{"formula": "TlGaSSe", "sg": "P6_3mc, #186", "xc": "vdW-DF-cx", "remark": "doubtful: it includes the strain energy of another functional's geometry", "formation energy [eV atom⁻¹]": -0.38}
{"formula": "RuPN", "sg": "P2_1/c, #14", "xc": "PET-OMat-S (machine-learned potential)", "bulk elastic modulus [GPa]": 223}
{"formula": "Li3LaAg4", "sg": "R-3m, #166", "xc": "GAM", "average DOS within approximately ±0.2 eV of the Fermi level [states/eV per atom]": 0.543}
{"formula": "HfSc3Ru6Ni2", "sg": "R3m, #160", "xc": "BLYP", "theoretical energy band gap [eV]": 0.00}
{"formula": "SrMgTi2N4", "sg": "P4mm, #99", "xc": "r2SCAN meta-GGA", "volume [Å³ per atom]": 13.5}
{"formula": "K2InBiI6", "sg": "R3", "xc": "MACE-MPA-0 (machine-learned potential)", "modulus of rigidity (Hill average) [GPa]": 4.01, "Young's modulus (Voigt–Reuss–Hill average) [GPa]": 10.86, "c11 [GPa]": 19.90, "c12 [GPa]": 11.06, "c13 [GPa]": 10.80, "c33 [GPa]": 12.58}
{"formula": "Rb2MoWCl12", "sg": "R-3m, #166", "case": "biaxially strained by +4.5% in the (0001) plane, cell otherwise fixed", "xc": "DFT (PBEsol)", "spin polarization around the Fermi energy [%]": 67.48, "largest atomic spin magnetic moment [μ_B]": 1.069, "strain energy E_s [meV per atom]": 4.996, "mean biaxial stress (tension positive) [GPa]": 0.612}
{"formula": "CrCd3Te4", "sg": "P-43m, #215", "xc": "DFT (PBEsol)", "average DOS within approximately ±0.2 eV of the Fermi level [states/eV per atom]": 0.661, "spin polarization around the Fermi energy [%]": 100, "largest atomic spin magnetic moment [μ_B]": 3.638}